Calculated properties

formula  space group  case  method  remark  result
Au6CdPb  No. 25  -  GGA-PBEsol  without LO-TO splitting  top optical phonon 142 cm⁻¹
Ga2MgPt4Zr  No. 38  +3% (001) biaxial strain, out-of-plane dimension fixed  r²SCAN  -  mean distance to the nearest neighbour 2.666 Å; shortest distance from Zr to its first shell of neighbours 2.896 Å; longest distance from Zr to its first shell of neighbours 2.976 Å